DFT results

cubic (B1) AlN with 6.25% Be on the cation sublattice and 2.08% compensating vacancies on the N sublattice, unstressed, disorder represented by a single Al45Be3N47 quasirandom cell by PBEsol (remark: not checked against measurements) -> lattice parameter a 4.038 Å